YAu2Ga3 [P6/mmm] was studied in PET-MAD-S 1.6 (machine-learned potential) (remark: without LO-TO splitting), where its maximum zone-center phonon frequency (no LO-TO splitting) equals 242 cm⁻¹.